First-principles data

According to PBEsol on r²SCAN+rVV10 geometries, an isolated slab with 8 metal-atom layers built from bulk ferroelectric Pca21 ZrO2 in the (011) orientation (polar axis [001], replacements of 3 O by 2 N, 1 per side per 38 Å² cell) (remark: not checked against measurements; includes the effect of the field from its faces' net charge; the bare film is only metastable) has a formation energy from the clean slab per 2 N substituted for 3 O (NH3 consumed, H2O released, negative if exothermic) of 3.687 eV.
According to one-shot HSE06 on r²SCAN+rVV10 orbitals and geometries, an isolated slab with 8 metal-atom layers built from bulk ferroelectric Pca21 Hf0.5Zr0.5O2 in the (011) orientation (P ∥ c, alternating Hf/Zr planes, 4 H2O(ads) per face and 1 H⁺ moved (P+ face → P− face) per 37 Å²) (remark: not checked against measurements; the bare film is only metastable) has an E_ads(H2O) per cell vs. the bare slab (negative = favourable) of -8.986 eV.
According to one-shot HSE06 on r²SCAN+rVV10 orbitals and geometries, an isolated slab with 8 metal-atom layers built from bulk ferroelectric Pca21 HfO2 in the (011) orientation (polar along c, each face carrying 5 H2O per 37 Å² surface cell) (remark: the same calculation in r2SCAN+rVV10 missed its lab check; includes the effect of the field from its faces' net charge; the bare film is only metastable) has a reaction energy per H2O taken up by the bare film (negative if exothermic) of -0.991 eV.